According to PBEsol, a BaTiO₃–CaTiO₃ perovskite superlattice with (001) orientation (1 and 1 cation planes in turn, stress-free, space group Pmm2, pseudocubic axes a ≤ b) (remark: not checked against measurements; its symmetry isn't settled) has a mean polar displacement Δ_Ti along a of 0.000 Å, an average Ti polar off-centering along b of 0.225 Å and a mean Ti polar displacement ⟨u_c⟩ of 0.000 Å. At the LDA level, a perovskite cell of 8 CaTiO₃ units with co-substitution of 1 Ca by Sr and 1 Ti by Zr (one SQS realization, zero-stress geometry, s.g. P1, a ≤ b ≤ c in pseudocubic notation) (remark: not checked against measurements; the perovskite cell's tilts and polarity may come from its cation order; includes local shifts around the defects) shows a mean polar displacement Δ_Ti along a of 0.004 Å, an average Ti polar off-centering along b of 0.001 Å and a mean Ti polar displacement ⟨u_c⟩ of 0.043 Å. At the LDA level, a perovskite cell of 8 BaTiO₃ units with co-substitution of 4 Ba by Na and 4 Ti by Ta (one SQS realization, cell and ions fully relaxed at 0 GPa, Cc, axes a_pc ≤ b_pc ≤ c_pc) (remark: not checked against measurements; includes local shifts around the defects) shows a mean polar displacement Δ_Ti along a of 0.039 Å, an average Ti polar off-centering along b of 0.075 Å and a mean Ti polar displacement ⟨u_c⟩ of 0.075 Å. According to LDA, a perovskite cell of 8 BaTiO₃ units with co-substitution of 4 Ba by Sr and 4 Ti by Zr (one SQS realization, zero-stress geometry, s.g. P1, a ≤ b ≤ c in pseudocubic notation) (remark: not checked against measurements; includes local shifts around the defects) has a mean polar displacement Δ_Ti along a of 0.052 Å, an average Ti polar off-centering along b of 0.109 Å and a mean Ti polar displacement ⟨u_c⟩ of 0.062 Å.